{"compound": "SiGeO4", "space_group": "I-4m2", "method": "rigid-ion Morse (force field)", "mixing energy relative to SiO2 and GeO2 in the Fd-3m structure [meV per atom]": 6.341}
{"compound": "Ge3SSeTe", "space_group": "Cm", "system": "neutral Te self-interstitial, under -1.5% of biaxial strain in the (11-20) plane, 24-atom cell", "method": "PBE", "greatest distance moved by any host atom [Å]": 3.489}
{"compound": "InN", "space_group": "F-43m", "system": "(110) surface, 14.3 Å film", "method": "HSE06", "calculated lowest direct bandgap [eV]": 0.866, "experiment": "bulk InN (zincblende, F-43m): band gap = 0.61 eV (direct)"}
{"compound": "GaPtY (10-10)", "space_group": "P-62m", "system": "18.9 Å film", "method": "PBEsol", "surface energy γ [J m-2]": 1.65}
{"compound": "Nb2LiNaO6", "space_group": "R3", "method": "MACE-MPA-0 (machine-learned potential)", "compression modulus [GPa]": 87}
{"compound": "AgAuNi2 (010)", "space_group": "C2/m", "system": "6.9 Å film", "method": "PBE", "net spin moment [μB/atom]": 0.27}
{"compound": "NiCo5Fe6", "space_group": "Pmmm", "system": "neutral missing Co atom (site 2 of 3), 24-atom cell", "method": "PBE", "density of states N(E) averaged over approximately EF ± 0.4 eV [states/eV per atom]": 0.806, "spin polarisation of the electronic states near the Fermi level [%]": -61.99, "total spin magnetic moment of the cell [μB]": 50.75, "largest local spin magnetic moment μ_spin [μB]": 2.837}
{"compound": "GeSi3O8 (100)", "space_group": "Cmmm", "system": "9.1 Å film", "method": "PBEsol+D3(BJ)", "surface energy γ [J m-2]": 2.05}
{"compound": "GaAlSc2O6", "space_group": "Cm", "method": "PBEsol", "remark": "doubtful: it includes the strain energy of another functional's geometry", "mixing energy relative to ScAlO3 and ScGaO3 in the Cm structure [meV per atom]": -9.970}
{"compound": "CuPt-ordered GaAlAs2", "space_group": "R3m", "system": "(11-20) surface, 6.0 Å film", "method": "HSE06@PBE", "CBM depth below vacuum [eV]": 4.73}
{"compound": "bismuth telluride (Bi2Te3)", "space_group": "R-3m", "system": "ultrathin sheet, 3 layers", "method": "PET-MAD-S 1.6+D3(BJ) (machine-learned potential)", "cleavage energy [J m-2]": 0.33}
{"compound": "Fe3Co2", "space_group": "R-3m", "method": "PBE", "lattice parameter along the a axis [Å]": 4.023, "c [Å]": 12.30, "volumetric mass density [g/cm3]": 8.247, "mean nearest-neighbour distance [Å]": 2.449, "min. internuclear distance [Å]": 2.445}
{"compound": "lutetium dihydride (LuH2)", "system": "(111) surface slab, about 14 Å thick", "method": "PBE", "lattice parameter along the a axis [Å]": 3.547, "out-of-plane distance between the outermost atoms [Å]": 13.31}
{"compound": "indium bismuthide (InBi)", "system": "(100) surface slab, about 10 Å thick, with Sb for the outermost Bi", "method": "LDA", "E_vac − EF [eV]": 4.28}
{"compound": "zirconium germanate (ZrGeO4)", "space_group": "F222", "system": "O-site As (3-fold site), under +1.5% of biaxial strain in the (110) plane (on the ordered crystal's own axes), 1 in 20", "method": "SevenNet-0 (machine-learned potential)", "substitution energy [eV]": 5.42}
{"compound": "CuNiCo (110)", "space_group": "I4mm", "system": "7.1 Å film", "method": "PET-OMat-S (machine-learned potential)", "surface energy γ [J m-2]": 2.21}
{"compound": "TiMo", "space_group": "Pm-3m", "system": "neutral missing Mo atom, 32-atom cell", "method": "PBEsol", "average outward displacement of the defect's nearest neighbors [Å]": -0.011, "greatest distance moved by any host atom [Å]": 0.063}
{"compound": "Cu2STe", "space_group": "P4mm", "system": "ultrathin sheet, 1 layer", "method": "PBE+D3", "remark": "doubtful", "density of states N(E) averaged over approximately EF ± 0.2 eV [states/eV per atom]": 0.520}
{"compound": "Zn7CdS8", "space_group": "P3m1", "system": "neutral missing S atom (site 8 of 8), 48-atom cell, from the pure elements", "method": "PET-OMAD-S (machine-learned potential)", "formation energy E_f [eV]": 3.20}
{"compound": "BiTi2LaO6", "space_group": "R32", "method": "r2SCAN", "lattice parameter along the a axis [Å]": 5.691, "c [Å]": 13.08}
{"compound": "SnMn3 (0001)", "space_group": "P6_3/mmc", "system": "6.4 Å film", "method": "PBEsol", "density of states N(E) averaged over approximately EF ± 0.2 eV [states/eV per atom]": 1.312, "spin polarisation of the electronic states near the Fermi level [%]": -4.45, "largest local spin magnetic moment μ_spin [μB]": 2.353}
{"compound": "BaSrCuO3", "space_group": "Imm2", "method": "PBEsol", "lattice parameter along the a axis [Å]": 3.661, "length of lattice vector b [Å]": 4.028, "c [Å]": 12.74, "volumetric mass density [g/cm3]": 5.946, "mean nearest-neighbour distance [Å]": 2.150, "min. internuclear distance [Å]": 1.898}
{"compound": "CuCo (100)", "space_group": "C2/m", "system": "20.6 Å film", "method": "MACE-MPA-0 (machine-learned potential)", "surface energy γ [J m-2]": 1.57}
{"compound": "Ga2NP", "space_group": "P3m1", "system": "(11-20) surface, 7.1 Å film", "method": "vdW-DF2", "ionization potential [eV]": 5.58}
{"compound": "Si3As3N (0001)", "space_group": "P6_3/m", "system": "3.8 Å film", "method": "r2SCAN", "CBM depth below vacuum [eV]": 3.59}
{"compound": "Ba2SrHf2TiO9", "space_group": "Cmmm", "method": "r2SCAN", "remark": "doubtful", "harmonic mean of the directional hole effective masses [m_0]": 1.496}
{"compound": "wurtzite cadmium selenide (10-10)", "system": "7.4 Å film", "method": "HSE06@PBE", "CBM depth below vacuum [eV]": 4.11, "experiment": "CdSe (wurtzite, P63mc): electron affinity = 4.95 eV (300 K)"}
{"compound": "Zr6CN3", "space_group": "R3", "system": "neutral missing N atom (site 2 of 3), 30-atom cell, from the pure elements", "method": "MACE-MPA-0 (machine-learned potential)", "formation energy E_f [eV]": 3.76}
{"compound": "LiSiNO (100)", "space_group": "Pca2_1", "system": "13.0 Å film", "method": "HSE06@PBE", "calculated lowest direct bandgap [eV]": 5.216}
{"compound": "SnGeSe2", "space_group": "Pmc2_1", "system": "ultrathin sheet, 3 layers", "method": "rev-vdW-DF2", "remark": "doubtful", "ionization potential [eV]": 4.95}
{"compound": "AlIn4P2As3 (100)", "space_group": "C2", "system": "4.7 Å film", "method": "PBE", "E_vac − EF [eV]": 4.10}
{"compound": "CaMnF4", "space_group": "I4/mcm", "system": "Ba substituting for Ca, 1 in 4", "method": "revPBE", "remark": "doubtful: it includes the strain energy of another functional's geometry", "substitution energy [eV]": 0.27}